When Tl3BaCl5 (I4/mmm, tetragonal) is calculated with r2SCAN+rVV10, the ΔE_f is -1.8 eV atom⁻¹.

When NO2Br (Cmc21) is calculated with r2SCAN+rVV10, the ΔE_f is -0.1 eV atom⁻¹.

When lithium cesium tungstate (CsLiWO4) (P63, hexagonal) is calculated with PBE, the ΔE_f is -2.3 eV atom⁻¹.

When AuAsTe (Pca21, orthorhombic) is calculated with r2SCAN+D4, the ΔE_f is 0.0 eV atom⁻¹.